rVV10 run on HfTaNbSi3 [I4mm, No. 107] (remark: doubtful: it includes the strain energy of another functional's geometry) finished: enthalpy of formation = -0.1 eV atom⁻¹